Calculated properties

TASK run on Tl3AsSe2S in Cm finished: CBM effective mass = 0.41 m_0
PBEsol run on RuCo5Cu2 in P-6m2, Ni incorporated on the Cu sublattice, with 25% nickel finished: a = 2.507 Å, cell parameter along the c axis = 16.25 Å, doped-site bond distance d_avg, averaged over the 12 nearest neighbours = 2.504 Å, change in cell volume per atom = -0.687 %
r2SCAN run on Zr2CoS4 in Cm, P incorporated on the S sublattice (site 4 of 4), with 12.5% phosphorus finished: a = 13.38 Å, lattice constant b = 3.690 Å, cell parameter along the c axis = 6.334 Å, mean dopant–nearest-neighbour distance = 2.278 Å, change in cell volume per atom = 2.858 %
MS0 run on V4Ni2P3 in Amm2 finished: theoretical energy band gap = 0.0 eV
PET-OMat-S (machine-learned potential) run on V3W6Cr2 in C2/m finished: mean atomic volume = 15 Å3/atom
LDA run on GeSi8C3 in Pmm2, neutral Si vacancy (site 1 of 5), 24-atom cell finished: DOS near EF (about ±0.4 eV) = 0.208 states/eV per atom
HSE06 run on Zn3Ga5 in R-3m, Cd incorporated on the Zn sublattice, substitution level 1/12 finished: DOS near EF (about ±0.4 eV) = 0.316 states/eV per atom
TM run on WMo2ReSe8 in Pm, 2D form, 1L (remark: doubtful: it includes the strain energy of another functional's geometry) finished: E_form = -0.5 eV atom⁻¹
BLYP run on SrLaCu2As2 in P-3m1, Ta incorporated on the Sr sublattice, substitution level 1/4 finished: DOS near EF (about ±0.4 eV) = 0.507 states/eV per atom
optB86b-vdW run on La2PbI2 in P-3m1, sheet, 1 layer finished: VBM depth below vacuum = 4.4 eV
v2-sregTM run on delafossite ScCuO2 in R-3m, Ag incorporated on the Sc sublattice, with 14.3% silver finished: total spin magnetic moment of the cell = 2 μB, maximum site-projected spin moment = 0.436 μB
HSE06 run on ZrTi2Sn2Se10, neutral Se vacancy (next to 1 Sn and 2 Ti) in a sheet, simulation box of 30 atoms (remark: doubtful: the moment doesn't fit the electron count, so bands are partly filled on this k-mesh) finished: theoretical largest Eg near the Fermi energy = 0.740 eV, theoretical energy gap between occupied and unoccupied states = 0.000 eV, total spin magnetic moment of the cell = 1 μB, maximum site-projected spin moment = 0.523 μB
PBEsol run on InGa4AlAs5N in P3 finished: mean atomic volume = 21 Å3/atom
HSE06 run on NaAlSe2 in I4/mcm, (100) surface, 3.8 Å film finished: VBM depth below vacuum = 6.5 eV
PBEsol run on Rb2LiRhH6 in P-3m1, (11-20) surface, 11.8 Å film finished: conduction band minimum below the vacuum level = 1.6 eV
HSE06 run on AgCuF6 in R-3, (11-20) surface, 7.9 Å slab (remark: doubtful: it includes the strain energy of another functional's geometry) finished: surface energy σ = 0.6 J/m^2